r²SCAN+U run on (100)-oriented CaCu₃Co₄O₁₂ surface (space group #204), CaCu₃O₄-terminated, with 2 O beneath and, on the other side, terminated by 2 O, with 2 O and 4 Co beneath finished: mean surface energy γ = 1.40 J m⁻², average isotropic surface stress (positive = tensile) = 0.2 N/m
r²SCAN run on Ca3Ni4Si4 (space group I-43m), (211) surface, ending in Ca (out of CaNiSi) over Si and, on the other side, ending in NiSi (out of CaNiSi) over 2 Ni finished: mean surface energy γ = 1.38 J m⁻², average isotropic surface stress (positive = tensile) = 1.2 N/m
r²SCAN run on (0001)-oriented Sr₂RhRuO₆ surface (space group #148), Rh-terminated, with SrO₃ beneath and, on the other side, SrO₃-terminated, with Ru beneath finished: mean surface energy γ = 1.49 J m⁻², average isotropic surface stress (positive = tensile) = -0.7 N/m
r²SCAN run on (101)-oriented SmRh₂B₂C surface (space group #139), Sm-terminated, with Rh beneath and, on the other side, Rh-terminated, with B beneath finished: mean surface energy γ = 2.24 J m⁻², average isotropic surface stress (positive = tensile) = 1.5 N/m
r²SCAN run on (100)-oriented cubic SRO surface (space group #221), SrO-terminated, with RuO₂ beneath and, on the other side, RuO₂-terminated, with SrO beneath finished: mean surface energy γ = 1.20 J m⁻², average isotropic surface stress (positive = tensile) = 2.7 N/m
r²SCAN run on (001)-oriented Sc₅Ir₄Ag surface (space group #123), Sc-terminated, with Ir, Sc, Ir, Sc, Ir, Sc and Ir beneath and, on the other side, Ag-terminated, with Sc beneath finished: mean surface energy γ = 1.22 J m⁻², average isotropic surface stress (positive = tensile) = 1.6 N/m
r²SCAN run on (112̄0)-oriented Ba₅Mg₁₈Si₁₃ surface (space group #189), Ba₂Si-terminated, with 2 Mg beneath and, on the other side, terminated by 2 Mg, with 2 Ba beneath finished: mean surface energy γ = 0.82 J m⁻², average isotropic surface stress (positive = tensile) = 1.0 N/m
r²SCAN+rVV10 run on InGaAlSb3 (space group Imm2), (001) surface, ending in half a plane of In over Sb and Al and, on the other side, ending in half a plane of In over Sb and Ga finished: mean surface energy γ = 0.79 J m⁻², unoccupied surface-state position below the conduction band edge = 0.33 eV, average isotropic surface stress (positive = tensile) = 0.5 N/m